cobalt metaborate (CoB₂O₄) [Pc, monoclinic]
functional: r²SCAN+U
density: 4.06 g/cm³